Relaxed structures from a DFT study of the aqueous cleavage of the Ta-O bond of TaO(OH)2-OTaO(OH)2 (a cluster model of Ta2O5) by HF2⁻; 1 further explicit water

They can include metastable forms and fragments. Learned potentials proposed many of the starting structures.

The reactants' complex (2 F, 7 H, 8 O and 2 Ta atoms, charge -1, singlet), relaxed in B3LYP-D4 in a continuum of water:
19
pbc="F F F"
O -0.315 2.616 -1.921
Ta -1.093 1.488 -0.816
O -2.335 2.585 0.197
O -2.54 0.506 -1.71
O 0.106 1.167 0.737
Ta 1.574 0.147 1.388
O 2.367 -0.451 -0.085
O 0.913 -1.359 2.365
O 2.771 1.196 2.48
F -0.9 -2.573 -0.998
F -0.111 -3.353 1.001
O 0.039 -0.27 -1.646
H -2.43 3.541 0.079
H -2.394 -0.047 -2.491
H 0.551 -2.162 1.9
H 3.684 1.432 2.249
H -0.499 -2.97 0.019
H 0.97 -0.327 -1.324
H -0.358 -1.165 -1.423

The products' complex (2 F, 7 H, 8 O and 2 Ta atoms, charge -1, singlet), relaxed in B3LYP-D4 in a continuum of water:
19
pbc="F F F"
O -1.401 -0.867 1.191
Ta -1.941 0.424 -0.14
O -3.181 0.026 -1.619
O -3.319 1.287 0.924
O -0.595 -0.797 -1.511
Ta 2.45 -0.278 0.967
O 1.237 -1.309 1.752
O 1.951 -0.689 -0.927
O 1.714 1.518 0.815
F 3.49 0.412 2.491
F 4.119 -1.275 0.611
O -0.749 1.719 -0.397
H -2.851 -0.18 -2.506
H -3.327 2.231 1.139
H 0.391 -0.772 -1.295
H -0.832 -1.731 -1.618
H 2.458 -0.304 -1.659
H 0.837 1.633 0.372
H -0.451 -1.049 1.408

An intermediate (2 F, 7 H, 8 O and 2 Ta atoms, charge -1, singlet), relaxed in B3LYP-D4 in a continuum of water:
19
pbc="F F F"
O -1.038 -0.115 2.947
Ta -1.406 0.33 1.047
O -3.314 0.55 1.481
O -1.951 -0.609 -0.678
O 0.351 -0.553 0.602
Ta 1.781 -0.329 -0.614
O 3.292 -0.127 0.58
O 0.179 -0.842 -2.092
O 1.394 1.565 -0.813
F 2.161 -2.268 -0.684
F 2.776 -0.182 -2.317
O -0.939 2.016 0.694
H -3.913 -0.195 1.636
H -2.826 -0.404 -1.038
H 3.537 0.724 0.975
H 0.627 1.929 -0.311
H 0.168 -0.376 -2.943
H -0.744 -0.755 -1.67
H -0.135 -0.358 3.198

An intermediate (2 F, 7 H, 8 O and 2 Ta atoms, charge -1, singlet), relaxed in B3LYP-D4 in a continuum of water:
19
pbc="F F F"
O -1.804 -1.186 -2.252
Ta -0.667 -1.274 -0.902
O 1.165 -1.281 -1.676
O -0.611 -3.201 -0.537
O -0.298 0.599 -0.385
Ta 0.969 1.921 0.121
O 2.412 0.879 -0.633
O 0.604 1.764 1.988
O 0.083 3.329 -0.896
F 2.342 3.278 0.543
F -1.296 0.231 2.709
O -1.831 -1.175 0.88
H 1.573 -2.102 -1.987
H -1.586 -0.514 1.738
H 2.126 0.032 -1.065
H -0.141 1.164 2.308
H -0.719 3.12 -1.398
H -2.183 -2.011 1.222
H -0.139 -3.573 0.223

An intermediate (2 F, 7 H, 8 O and 2 Ta atoms, charge -1, singlet), relaxed in B3LYP-D4 in a continuum of water:
19
pbc="F F F"
O 2.558 1.925 -0.922
Ta 0.855 1.138 -1.495
O 1.488 0.885 -3.337
O -0.38 -0.587 -2.045
O 0.523 0.298 0.251
Ta -0.582 -0.515 1.588
O -0.009 0.581 3.13
O -1.483 -1.497 0.042
O 0.765 -1.868 2.008
F -1.871 -1.543 2.706
F -2.03 0.84 1.43
O -0.274 2.493 -1.58
H 1.807 0.033 -3.671
H -0.836 -0.645 -2.899
H -0.51 1.366 3.394
H 2.598 2.485 -0.132
H -0.943 -1.014 -1.302
H -2.376 -1.862 0.109
H 0.698 -2.512 2.727

The products' complex (2 F, 7 H, 8 O and 2 Ta atoms, charge -1, singlet), relaxed in B3LYP-D4 in a continuum of water:
19
pbc="F F F"
O 1.67 -1 3.9
Ta 0.211 -0.211 2.912
O -1.052 0.578 4.142
O 0.891 1.133 1.773
O -0.589 -1.436 1.912
Ta -0.14 0.052 -2.187
O -0.722 -1.032 -0.742
O -1.822 1.06 -2.251
O -0.767 -1.092 -3.68
F 1.582 -0.913 -2.449
F 0.621 1.41 -3.426
O 0.813 1.202 -0.792
H -1.982 0.311 4.198
H 0.856 1.153 0.751
H -0.679 -1.183 0.235
H -0.166 -1.724 -4.1
H -2.009 1.724 -2.931
H 1.383 1.912 -1.122
H 1.9 -1.942 3.857
